Computed values

r2SCAN gives Ag4CuPdIn2 in Pmm2 a heat of formation of -0.11 eV atom⁻¹.

RPBE predicts that SiHfCN in P4/mmm has a density of states within about 0.2 eV of the Fermi energy of 0.288 states/eV per atom and a mean carrier speed at the Fermi energy of 7.795 10⁵ m/s.

LDA gives ilmenite-type SnMnO<sub>3</sub> in R-3 (uniaxial [1-100] strain of -0.75%) (remark: doubtful: the gap is so narrow that the bands may be crossed or inverted) a calculated E<sub>g</sub> (direct) of 0.055 eV.

r2SCAN+rVV10 predicts that ordered PtIn<sub>1.5</sub>Ga<sub>0.5</sub> in P-4m2 (remark: doubtful: it includes the strain energy of another functional's geometry) has a heat of formation of -0.56 eV atom⁻¹.

PBE gives Al<sub>3</sub>RhIr<sub>2</sub> in P4/mmm a wavenumber of the lowest-lying optical phonon at the Brillouin zone centre (negative if imaginary) of 89.69 cm^-1.

r2SCAN predicts that Nb<sub>5</sub>TaAsP<sub>5</sub> in Cm (remark: doubtful: it includes the strain energy of another functional's geometry) has a heat of formation of -1.00 eV atom⁻¹.

r2SCAN gives NbZrHf<sub>4</sub>N<sub>6</sub> in P3m1 (under biaxial strain of +3% in the (0001) plane) a lattice parameter a of 3.280 Å, a lattice constant c of 15.26 Å, a mass density of 11.47 g/cc, an avg. NN distance r<sub>NN</sub> of 2.261 Å, a minimum distance from Nb to its nearest neighbors of 2.287 Å and a maximum first-shell bond length around niobium of 2.292 Å.

SevenNet-l3i5 (machine-learned potential) predicts that BaCuP in P63/mmc has a mean atomic volume of 23.8 Å3/atom.

HSE06@PBE gives As2Se3 in P21/c a calculated bandgap energy of 1.59 eV. Experiment gives it a band gap of 1.8 eV.

PBE predicts that Sn<sub>4</sub>Ag<sub>3</sub>Au in P2/m has a density of states within about 0.2 eV of the Fermi energy of 0.360 states/eV per atom.

PBE predicts that CoAg2Cu in R3m (-1% uniaxial strain along [0001]) has an average lateral strain of 0.247 %.

HSE06 predicts that MgCdSSe in R3m has a calculated E<sub>g</sub> (direct) of 2.397 eV.